DFT results

compound & space group & theory & remark & E_form [eV atom⁻¹] \\
\hline
tetragonal ZrPt₆Ag & P4/mmm & MS-PBEl & - & -0.56 \\
tetragonal PbGe₂SeTe₂ & I4/mmm & PET-OMat-S (machine-learned potential) & - & -0.21 \\
tetragonal AlAu₅P & P4/mmm & DFT-r2SCAN & - & 0.02 \\
orthorhombic CsPbBr₃ & Pnma & DFT-PBEsol & - & -1.43 \\
hexagonal TaTi₂ & P6₃/mmc & DFT-PBEsol & - & 0.16 \\
InSeS & C2/m & DFT (LDA) & doubtful: it includes the strain energy of another functional's geometry & -0.49 \\
hexagonal FeCoPb & P6₃/mmc & WC & doubtful: it includes the strain energy of another functional's geometry & 0.57 \\
tetragonal Ba₂Ag₂ZnO₂Te₂ & I4/mmm & SevenNet-0+D3(BJ) (machine-learned potential) & - & -1.36 \\
monoclinic HfSn₂Se₆ & C2/m & MS1 & doubtful: it includes the strain energy of another functional's geometry & -0.64 \\
tetragonal SnZn₄Se₅ & I4/mmm & PET-OMat-S (machine-learned potential) & - & -0.37 \\
cubic Zn₂Sr & Fd3̄m & DFT-PBEsol & - & -0.15 \\
c-Zr3N4 & I-43d & DFT-r2SCAN & - & -1.80 \\
Hf3Co2Cu3 & P-62m & AM05 & doubtful: it includes the strain energy of another functional's geometry & -0.22 \\
orthorhombic Y₅ScZn₆ & Immm & DFT-r2SCAN & - & -0.40 \\
monoclinic Pb₃Sn₃Se₄Te₂ & C2/m & DFT (LDA) & doubtful: it includes the strain energy of another functional's geometry & -0.38 \\
orthorhombic LaBi₂ & Pnma & SevenNet-l3i5 (machine-learned potential) & - & -0.75 \\